With r2SCAN+rVV10, we obtain for a film of monoclinic HZO(001) [ferroelectric hafnia (100)] on tetragonal copper zinc germanium sulfide (001) an ideal work of separation (W_sep) of 0.987 J/m2, a shortest interatomic distance across the interface of 2.02 angstrom and an interface dipole potential step ΔV of -0.170 eV.

Calculations on a cubic TiW(110) [bcc (110)] contact on cubic cadmium fluoride (110), coincidence cell 3 with r2SCAN+rVV10 with HSE06 band edges (remark: this method failed a lab check: a barrier's change between two metals on one substrate) yield an n-type SBH of 0.0175 eV and a p-type SBH of 5.21 eV.

With a dielectric-dependent hybrid + SOC, we obtain for a β-Ga₁.₇₅Al₀.₂₅O₃/β-Al₁.₂₅In₀.₂₅Ga₀.₅O₃ heterostructure (substrate: β-Al₀.₅Ga₁.₅O₃(001)) a conduction band discontinuity ΔEc (positive if higher in β-Al₁.₂₅In₀.₂₅Ga₀.₅O₃) of 0.470 eV, a theoretical bandgap of β-Ga1.75Al0.25O3 of 5.35 eV and a theoretical bandgap of β-Al₁.₂₅In₀.₂₅Ga₀.₅O₃ of 6.00 eV.

Calculations on inverse spinel magnesium orthostannate (Imma, no. 74) with r2SCAN yield a magnetic moment per atom of 0.00 μ_B/atom.